4H-carborundum, Ir_C center, polytype 4H, cubic (k) C site, charge state +1, N_def = 1E20 cm^-3, direction-averaged, carrier scattering of phonons omitted by PBEsol (partly with r2SCAN force constants) + T-matrix and Boltzmann transport (remark: the same calculation in r2SCAN missed its lab check on dopants that give free carriers; from a small supercell, whose images affect the defect strongly) → lattice thermal conductivity κ_L at room temperature in the mass-only approximation for defect scattering 125 W/(m·K)